Compound; Space group; Case; Theory; Result
Bi₃GaS₃Te₃; Pm, No. 6; +2.4% equibiaxial strain in (001); GW (G0W0@r²SCAN); "calculated min. direct gap 1.194 eV; median optical transition energy 3.493 eV"
SrCaCu₄O₆; Pmm2, No. 25; -; r2SCAN; atomic volume 12.7 A^3/atom